First-principles data

compound, space group, case, expt., theory, remark, result
ordered In₀.₄Ga₀.₆P₀.₆As₀.₄, R3m, -, -, r²SCAN, without LO-TO splitting, highest Γ-point phonon frequency 369 cm-1
Al₂PBi, Pmc2₁, -, -, r²SCAN, -, minimum optical phonon frequency ω_min at the Γ point (imaginary modes negative) 39.66 cm-1; orientation-averaged phonon thermal conductivity at 300 K 21.74 W m-1 K-1; direction-averaged lattice contribution to the thermal conductivity at 300 K with every element isotopically pure 21.74 W m-1 K-1
PbSr₃Se₄, P4/mmm, -0.5% biaxial strain in the (001) plane, -, SevenNet-0+D3(BJ) (machine-learned potential), -, volume 29.5 A^3/atom
chalcopyrite AlAgSe₂, -, -, -, r2SCAN+SOC, doubtful: it includes the strain energy of another functional's geometry, formation enthalpy -0.74 eV/atom
Ca₂SrRa₃Se₃Te₃, Cm, -, -, r²SCAN, doubtful, electron effective mass 0.41 mₑ
CsAgS, P63/mmc, -, -, r2SCAN0, -, calculated minimum vertical band gap 2.443 eV
SnPbSeTe, Pmn21, -, -, optB86b-vdW, -, calculated minimum vertical band gap 0.602 eV
zinc-blende CdSe, F-43m, -3% uniaxial strain along [111], "unstrained CdSe (sphalerite, F-43m): band gap 1.7 eV (300 K, direct)", HSE, -, calculated band gap Eg 1.42 eV